When CaMg2Al6C6 (space group P-31m) is calculated with PBEsol, the CBM effective mass is 0.42 m_0. We ran N12 on monoclinic Al4NP2As (space group Cm) (remark: doubtful) and found that its CBM effective mass is 0.19 m_0. We ran r2SCAN on tetragonal NaLi3Se2 (space group P-4m2) (remark: doubtful) and found that its CBM effective mass is 0.42 m_0. When monoclinic Ga2InAsS3 (space group Cm) is calculated with PBEsol, the CBM effective mass is 0.13 m_0. When orthorhombic Ac4N2O2BrCl (space group C222) is calculated with PBEsol, the CBM effective mass is 0.34 m_0. We ran PBEsol on tetragonal LiLa2AuO2Te2 (space group P-4m2) (remark: doubtful: two programs disagree under PBEsol) and found that its CBM effective mass is 0.26 m_0. We ran PBEsol on trigonal CdHgZn2Te4 (space group P3m1) (remark: doubtful: the gap is so narrow that the bands may be inverted) and found that its CBM effective mass is 0.03 m_0. We ran PBEsol on hexagonal KAgTe (space group P63/mmc) and found that its CBM effective mass is 0.06 m_0. We ran TASK on trigonal TlSnGaF6 (space group P3) and found that its CBM effective mass is 0.87 m_0. We ran r2SCAN+D3(BJ)-ATM on tetragonal MgGeN2 (magnesium germanium nitride) (space group I-42d) and found that its CBM effective mass is 0.25 m_0. We ran OFR2 on monoclinic ScNbS4 (space group P2/c) and found that its CBM effective mass is 1.13 m_0. When rhombohedral Ag3TaS3Se (space group R3m) is calculated with HSE06, the CBM effective mass is 0.53 m_0. When tetragonal Cu2GaScTe4 (space group I-4) is calculated with HSE06, the CBM effective mass is 0.51 m_0. We ran LDA on orthorhombic Ba3Ca4O7 (space group Immm) and found that its CBM effective mass is 0.71 m_0. We ran LDA on rhombohedral CsYIn2I6 (space group R3) and found that its CBM effective mass is 1.54 m_0. When monoclinic GaBi3Se3Te3 (space group Pm) is calculated with MS-B86bl (remark: doubtful: the gap is so narrow that the bands may be inverted), the CBM effective mass is 0.36 m_0. We ran PBEsol on orthorhombic Na2GeBr4 (space group Cmmm) and found that its CBM effective mass is 0.54 m_0. We ran PBEsol on Li2InCl3 (space group Immm) and found that its CBM effective mass is 0.55 m_0. When rhombohedral K4ZnBiSb (space group R3m) is calculated with LDA, the CBM effective mass is 0.20 m_0. We ran PBEsol on monoclinic Ca4PI5 (space group C2/m) (remark: doubtful) and found that its CBM effective mass is 0.58 m_0. We ran optB88-vdW+U on monoclinic AgZnInS3 (space group Cm) and found that its CBM effective mass is 0.12 m_0. We ran BEEF-vdW on orthorhombic Cd4SnS5 (space group Imm2) and found that its CBM effective mass is 0.73 m_0. When monoclinic Li3AsSe3S (space group Cm) is calculated with rev-vdW-DF2 (remark: doubtful), the CBM effective mass is 0.89 m_0. When monoclinic Bi2OSe2 (space group C2/m) is calculated with rVV10, the CBM effective mass is 0.19 m_0.